First-principles data

PET-OMat-S (machine-learned potential) gives orthorhombic silver copper sulfide in No. 63 (-1.5% biaxial strain in the (001) plane) (remark: without LO-TO splitting) a highest-frequency Γ mode without LO–TO splitting of 301 cm⁻¹. MACE-MPA-0 (machine-learned potential) gives rhombohedral Hf4ZrN5 in No. 166 (-0.5% uniaxial strain along [11-20]) a total energy per atom referenced to zero strain of 0.294 meV/atom and a uniaxial stress σ (positive in tension) of -1.590 GPa. DFT-r2SCAN gives rhombohedral InGa2AlO6 in No. 146 (-3% uniaxial strain along [0001]) a computed direct gap Eg,dir of 3.583 eV. DFT-PBE predicts that cubic SrFeZrTiO6 in No. 216 has a ρ of 4.866 g/cm^3, an average nearest-neighbor distance of 2.137 Å, an a-axis lattice constant of 8.025 Å and a ⟨d⟩ from the Fe site to its 12 NNs of 2.838 Å. DFT-PBEsol gives 4H-Ge in P63/mmc (-3% biaxial strain in the (0001) plane) a min. optical phonon freq. at Γ (imag. as negative) of 46.12 cm⁻¹. CHGNet 0.3.0 (machine-learned potential) predicts that tetragonal TaWC2 in No. 123 (+2.4% biaxial strain in the (100) plane) has a total energy per atom referenced to zero strain of 6.077 meV/atom and a mean in-plane stress (negative in compression) of 3.848 GPa. PET-OMat-S (machine-learned potential) predicts that monoclinic SnGeSi4N8 in No. 6 (-2% biaxial strain in the (001) plane) has a mean atomic volume of 11.6 Å^3/atom. SCAN gives cubic CuCoAl2 in No. 225 a density of electronic states g(E) within roughly 0.2 eV on either side of the Fermi level of 0.508 states/eV per atom and a mean Fermi velocity ⟨vF⟩ of 5.612 10⁵ m/s. PET-OMat-S (machine-learned potential) predicts that tetragonal Co2Ag in No. 140 (remark: without LO-TO splitting) has a highest-frequency Γ mode without LO–TO splitting of 298 cm⁻¹. rVV10 gives h-boron nitride (+2% biaxial strain in the (0001) plane, other dimensions held) a total energy per atom referenced to zero strain of 22.46 meV/atom and a mean in-plane stress (negative in compression) of 18.79 GPa. DFT (LDA) gives metacinnabar (mercury sulfide) a speed of sound (longitudinal, polycrystalline) of 3.367 km s⁻¹, a S-wave velocity of the polycrystalline material of 1.432 km s⁻¹ and a θD from the mean sound velocity of 165.2 K. In the lab, HgS (cinnabar, P3121) shows a longitudinal speed of sound of 2.4 km/s and a transverse speed of sound of 1.27 km/s. In the lab, HgS (phase not stated) shows a Debye temperature of 152 K (calorimetric, extrapolated to 0 K). DFT (LDA) gives monoclinic TaW3S2Se6 in No. 6 (+1.5% uniaxial strain along [001], other dimensions held) a density of electronic states g(E) within roughly 0.4 eV on either side of the Fermi level of 0.261 states/eV per atom, a total energy per atom referenced to zero strain of 1.006 meV/atom and a uniaxial stress σ (positive in tension) of 1.060 GPa. DFT-PBEsol predicts that orthorhombic NiPtGeSi in No. 31 has an a-axis lattice constant of 3.555 Å, a cell parameter along the b axis of 5.422 Å, a lattice parameter c of 5.856 Å, a ρ of 10.43 g/cm^3 and an average nearest-neighbor distance of 2.366 Å. DFT-PBEsol predicts that RuAl2 in Fddd (+2% uniaxial strain along [100], other dimensions held) (remark: without LO-TO splitting) has a highest-frequency Γ mode without LO–TO splitting of 455 cm⁻¹. DFT-PBEsol gives trigonal GaSc2BN4 in No. 156 a directionally averaged hole effective mass (harmonic mean) of 1.501 m_e. DFT-PBE gives tetragonal SnSi3Ge4 in No. 115 (-1.6% uniaxial strain along [001]) (remark: without LO-TO splitting) a highest-frequency Γ mode without LO–TO splitting of 381 cm⁻¹.